formula & space group & theory & remark & result \\
\hline
Ru$_2$Ni$_4$CoSi$_4$ & P3m1, No. 156 & AM05 & doubtful: it includes the strain energy of another functional's geometry & formation enthalpy -0.4 eV per atom \\
CdPd$_2$ & C2/m, No. 12 & DFT-PBEsol & - & Debye temperature derived from elastic moduli 275.9 K \\